Simulation summary

With DFT (LDA), we obtain for lead on the silicon site in cristobalite SiO2 [P4_12_12, No. 92] (1 in 8) (remark: doubtful: it includes the strain energy of another functional's geometry) a ΔE_sub of 7.67 eV.

Calculations on the neutral aluminum vacancy (site 2 of 2) in Al2ZnSe3Te [P1, No. 1] (35-atom cell) with DFT-r2SCAN yield a calculated widest band gap in the vicinity of the Fermi level of 1.370 eV and a calculated ε(lowest unoccupied) − ε(highest occupied) of 0.266 eV.

With DFT-HSE06, we obtain for Pt2Co3Cu3 [C222] (remark: doubtful: the cell isn't fully relaxed) a near-Fermi-level density of states (DOS, window half-width ≈ 0.4 eV) of 0.281 states/eV per atom, a spin polarization ratio near the Fermi energy of -26.38 % and a largest single-site spin moment (m_max) of 2.466 μB.

Calculations on the (010) surface of SrN6 [Fddd] (11.5 Å film) with TPSS yield an electron affinity of 1.88 eV.